PBEsol on r2SCAN+rVV10 geometries gives BaTiO3 (perovskite, 8 f.u. cell, 2 Na in place of Ba, 2 Ta in place of Ti) (stress-free SQS, one configuration, sp. gr. Cm, pseudocubic c ≥ b ≥ a) (remark: not checked against measurements) a mean Z*_aa(Na) of 1.19 e, an average Born effective charge of Na along the b axis of 1.19 e, an average c-axis Born charge of sodium of 1.17 e, a mean Z*_aa(Ba) of 2.74 e, an average Born effective charge of Ba along the b axis of 2.74 e and an average c-axis Born charge of barium of 2.82 e.